r²SCAN+rVV10 on r²SCAN geometries gives brittle cleavage along a (111) sheet of P solutes occupying Ge lattice sites in germanium (Ge) [Fd-3m, No. 227] (1.79 P atoms/nm² (1 per 4 primitive surface cells), charge-neutral supercell, cleaved between atomic layers 2.46 Å apart) (remark: not checked against measurements) a W_sep(with P) − W_sep(pure) per P atom for rigid cleavage of -1.28 eV, a maximum traction under rigid separation (estimated at the r2SCAN peak-traction opening) of 15.1 GPa and an estimated change in peak cohesive stress (σ_max − σ_max,pure)/σ_max,pure at the r2SCAN peak-traction opening of -13.6 %.

PBEsol on rescaled r²SCAN geometries predicts that brittle cleavage along a (111) sheet of P solutes occupying Si lattice sites in silicon (Si) [Fd-3m, No. 227] (3.9 P atoms/nm² (1 per 2 primitive surface cells), charge-neutral supercell, cleaved between atomic layers 2.36 Å apart) (remark: not checked against measurements) has a W_sep(with P) − W_sep(pure) per P atom for rigid cleavage of -1.39 eV, a maximum traction under rigid separation (estimated at the r2SCAN peak-traction opening) of 17.5 GPa and an estimated change in peak cohesive stress (σ_max − σ_max,pure)/σ_max,pure at the r2SCAN peak-traction opening of -18.2 %.